| formula | space group | system | method | remark | result |
|---|---|---|---|---|---|
| CaPtAs | P-6m2 | (11-20) surface, slab thickness = 4.2 Å | MACE-MPA-0 (machine-learned potential) | - | surface energy per unit area 0.8 J m⁻² |
| HfZrCS | R3m | (11-20) surface, slab thickness = 6.7 Å | HISS | - | computed E_gap 0.0 eV |
| HfAlC2 | P4/mmm | - | r2SCAN meta-GGA | - | electronic DOS in a window of about ±0.4 eV centered on the Fermi energy 0.515 states/eV per atom |
| CaMn2SnO6 | R3 | Co-for-Mn substitution (CoMn) (site 2 of 2), on 1 of 8 sublattice sites | PBEsol+DMFT | - | highest long-lived on-site d-electron moment in the paramagnetic (PM) phase 4.801 μ_B; largest instantaneous d-shell moment m_inst 4.821 μ_B |
| Mg2Co3Ga | R-3m | Rh-for-Co substitution (RhCo), on 1 of 12 sublattice sites | r2SCAN meta-GGA | - | electronic DOS in a window of about ±0.4 eV centered on the Fermi energy 0.448 states/eV per atom; near-E_F spin polarization -28.64 %; M_tot per cell 16.61 μ_B; largest local magnetic moment (spin contribution) 1.691 μ_B |
| Ti2NbRh3 | P4/mmm | neutral Rh vacancy (14-fold site), 24-atom cell | DFT (PBEsol) | - | electronic DOS in a window of about ±0.4 eV centered on the Fermi energy 0.872 states/eV per atom |
| AgCd2GaSe4 | I-42m | Sb-for-Se substitution (SbSe), on 1 of 16 sublattice sites | r2SCAN+D3(BJ)-ATM | - | M_tot per cell 1 μ_B; largest local magnetic moment (spin contribution) 0.251 μ_B |
| Mg2CuTeO6 | P1 | neutral vacancy on the O sublattice (VO) (site 5 of 6), supercell size: 30 atoms | DSH | - | computed HOMO-LUMO gap 3.517 eV; M_tot per cell 3 μ_B; largest local magnetic moment (spin contribution) 0.892 μ_B |
| Mg2Cd4Se3S2Te | Cm | - | DFT (PBEsol) | - | E_form -0.7 eV atom⁻¹ |
| Ti11NbNi12Ag6 | Amm2 | - | DFT-LDA | - | electronic DOS in a window of about ±0.4 eV centered on the Fermi energy 0.886 states/eV per atom |
| Sc3Au2CuZn3 | P31m | neutral Sc-on-Au antisite defect (ScAu), relative to the pure elements, supercell of 27 atoms | r2SCAN+SOC | doubtful: it includes the strain energy of another functional's geometry | formation enthalpy 3.0 eV |
| AgSbGa2S5 | P3m1 | - | DFT-LDA | doubtful: it includes the strain energy of another functional's geometry | E_form -0.4 eV atom⁻¹ |
| CaZn3Ge2 | C2/m | (100) surface, slab thickness = 21.5 Å | r2SCAN+rVV10 | - | surface energy per unit area 1.1 J m⁻² |
| monoclinic AlNbO4 | - | (110) surface, slab thickness = 10.7 Å | DFT (PBEsol) | - | electron affinity 3.7 eV |
| Ti5Si4 | P41212 | Sb substituting for Si (site 2 of 2), 1 in 16 | HSE06 hybrid DFT | - | electronic DOS in a window of about ±0.4 eV centered on the Fermi energy 0.425 states/eV per atom |
| β-CoSO4 | - | N-for-O substitution (NO) (3-fold site), on 1 of 32 sublattice sites | r2SCAN meta-GGA | not the ground state | M_tot per cell 25 μ_B; largest local magnetic moment (spin contribution) 2.800 μ_B |
| 2H-NbS2 | - | Y-for-Nb substitution (YNb), on 1 of 8 sublattice sites | rev-vdW-DF2 | doubtful: the cells may differ in a second way, such as a distortion that only some of them made, so their differences needn't come from the stated change | electronic DOS in a window of about ±0.4 eV centered on the Fermi energy 0.608 states/eV per atom |
| HgZn5Se3Te3 | P3m1 | neutral Se-on-Zn antisite defect (SeZn) (site 3 of 5), relative to the pure elements, supercell of 36 atoms | BEEF-vdW | doubtful: it includes the strain energy of another functional's geometry | formation enthalpy 2.6 eV |
| Mo2CrRuN4 | P3m1 | (11-20) surface, 5.6 Å film | SevenNet-0 (machine-learned potential) | - | surface energy per unit area 0.8 J m⁻² |
| Sc5RhAg4 | P4/mmm | (101) surface, slab thickness = 6.5 Å | r2SCAN meta-GGA | - | surface energy per unit area 1.4 J m⁻² |
| CaRu2As2 | I4/mmm | - | DFT (PBEsol) | - | electronic DOS in a window of about ±0.2 eV centered on the Fermi energy 0.304 states/eV per atom |
| Hg3InGa2Te3I3 | P31m | - | r2SCAN+D3(BJ) | - | bulk elastic modulus 21 GPa |
| PuOsB2 | Pnma | W substituting for Pu, 1 in 8 | PET-OMat-S (machine-learned potential) | - | substitution energy 2.0 eV |
| MnNiCu2 | I4/mmm | vanadium-for-Mn substitution, on 1 of 9 sublattice sites | r2SCAN meta-GGA | - | a-axis length 3.531 angstrom; unit-cell edge length c 7.563 angstrom; mean dopant–neighbour distance over the 12 closest atoms 2.538 angstrom; ΔV/V (per-atom volumes) -0.144 % |
| Ag2GaAlTe4 | Fmm2 | - | evGW0@r2SCAN | - | computed E_gap 1.0 eV |
| La3Pt2Ge4 | C2/m | (010) surface, slab thickness = 4.3 Å | r2SCAN+D3(BJ)-ATM | doubtful: it includes the strain energy of another functional's geometry | surface energy per unit area 1.3 J m⁻² |
| Co2FeSi | Fm-3m | - | PBEsol+DMFT | - | highest long-lived on-site d-electron moment in the paramagnetic (PM) phase 2.515 μ_B; largest instantaneous d-shell moment m_inst 2.722 μ_B |
| NbRh3 | Pm-3m | Pd substituting for Nb, 25% Pd | r2SCAN meta-GGA | - | a-axis length 3.860 angstrom; mean dopant–neighbour distance over the 12 closest atoms 2.738 angstrom; ΔV/V (per-atom volumes) -0.489 % |
| palmierite-type Ba3Nb2O8 | - | Cs-for-Ba substitution (CsBa) (4-fold site), on 1 of 6 sublattice sites | DFT (PBEsol) | - | computed widest DOS gap near the Fermi level E_F 4.569 eV; computed HOMO-LUMO gap 0.000 eV |
| Zn5HgS6 | P1 | - | PET-MAD-S 1.6+D3(BJ) (machine-learned potential) | - | bulk elastic modulus 82 GPa |
| LiIrBi2O6 | R3 | neutral interstitial O (O_i), supercell size: 30 atoms | r2SCAN+D3(BJ) | - | electronic DOS in a window of about ±0.4 eV centered on the Fermi energy 0.371 states/eV per atom |
| CaPdCd | Pnma | (010) surface, 8.6 Å film | r2SCAN+D3(BJ)-ATM | - | surface energy per unit area 1.1 J m⁻² |